Calculated properties

crystal; system; theory; remark; height relative to the topmost heavy atom of the surface before adsorption [Å]
bare GaN(10-10); "F atom (bonded to Ga of the surface; F-surface Ga 1.78 Å) of reacted NF3 (split into N2 (with N from the slab, on Ga) and 3 × F (on Ga)), coverage 1.01 per nm²"; r2SCAN+rVV10; other products may be lower; 1.7
bare β-Si3N4(0001); "N atom (in C6H17N2Si; bonded to 2 C and Si, and to Si of the surface; N-C 1.50 Å, N-Si 2.06 Å, N-surface Si 1.81 Å) of reacted SiMe2(NMe2)2 (split into C6H17N2Si (on N and Si) and H (on N)), coverage 0.67 per nm²"; r2SCAN+rVV10; "the surface is metastable, as it has a lower form; other products may be lower"; 1.4
clean NiSi(010) surface (indexed in Pnma with b as the shortest axis); "Ti atom (in I2Ti; bonded to 2 I, and to 3 Si and 3 Ni of the surface) of reacted TiI4 (split into I2Ti (on Ni and Si), I (on Si) and I (on Ni)), at a coverage of 0.89/nm²"; r2SCAN+rVV10; "the thin slab distorts; the surface is metastable, as it has a lower form; other products may be lower"; 1.1
bare, unpassivated (110) GaAs; "F atom (in F3S, which has no bond to the surface; bonded to S; F-S 1.53 Å) of reacted SF6 (split into F3S (with no bond to the surface) and 3 × F (on Ga)), at a coverage of 0.74/nm²"; r2SCAN+rVV10; other products may be lower; 2.8